* Tm₆ZnSb₂ in P6̄2m: r²SCAN bulk modulus 67 GPa
* Pd2AuHg in P4/mmm: r²SCAN bulk modulus 147 GPa
* Hf₂TiW₃ in P6₃/mmc: r²SCAN bulk modulus 197 GPa
* Mg₆SbAsN₂ in Pmma: r2SCAN+rVV10 bulk modulus 92 GPa
* Cs₂Cd₃TeS₃ in Pna2₁: r2SCAN+rVV10 bulk modulus 25 GPa
* Ni₃IrPt₂ in C2/m: r²SCAN bulk modulus 240 GPa
* Sr₃Ru₂O₉ in R3̄m: r²SCAN bulk modulus 122 GPa
* Hf5Si4 in Pnma: r²SCAN bulk modulus 153 GPa
* KTi₃N₄ in P6₃/mmc: r²SCAN bulk modulus 182 GPa
* Cs₃LuAs₂ in Ibam: r²SCAN bulk modulus 16 GPa
* Ti₃Hg₂B₄ in P3̄m1: r2SCAN+rVV10 bulk modulus 164 GPa
* Ba₅In₃HfTa₃O₁₈ in P1: r²SCAN bulk modulus 164 GPa
* PbLa₂S₄ in I4̄2d: r²SCAN bulk modulus 68 GPa
* KHf₄Ta₂N₉ in C2/m: r²SCAN bulk modulus 81 GPa
* Ca₃ReN₃ in P6₃/m: r²SCAN bulk modulus 73 GPa
* Zr₂Si₃Se in Cmcm: r²SCAN bulk modulus 115 GPa
* NaAlTe2 in Fdd2: r2SCAN+rVV10 bulk modulus 21 GPa
* BaSr₁₁Fe₈O₂₄ in C2/m: r²SCAN bulk modulus 118 GPa
* NaTbS₂ in Fd3̄m: r²SCAN bulk modulus 52 GPa
* Rb₃Ga₁₀Sb₇ in I4₁md: r2SCAN+rVV10 bulk modulus 45 GPa
* Sn3O4F4 in Pbcn: r2SCAN+rVV10 bulk modulus 70 GPa
* RbTi₂(PO₄)₃ in P2₁3: r²SCAN bulk modulus 110 GPa [measured: RbTi2(PO4)3 (R-3c): bulk modulus = 104 GPa (single crystal, high-pressure single-crystal XRD)]
* Mg₈MoSn₇Sb₁₆ in P4̄: r2SCAN+rVV10 bulk modulus 43 GPa
* CsGdZnSe₃ in Cmcm: r2SCAN+rVV10 bulk modulus 28 GPa
* Li₃YN₂ in Ia3̄: r²SCAN bulk modulus 86 GPa
* L12 Hf₃Al: r²SCAN bulk modulus 113 GPa
* LaMgPd in P6̄2m: r²SCAN bulk modulus 63 GPa
* YV₃O₆ in C2/m: r²SCAN bulk modulus 145 GPa
* LaAg₂Sb₂ in Cmcm: r2SCAN+rVV10 bulk modulus 71 GPa
* Ni₃Al₂ in P1̄: r²SCAN bulk modulus 184 GPa
* Na₂Sn₃ON₂ in Cm: r2SCAN+rVV10 bulk modulus 49 GPa
* Li₂Sm₂Ge₃ in Cmcm: r²SCAN bulk modulus 69 GPa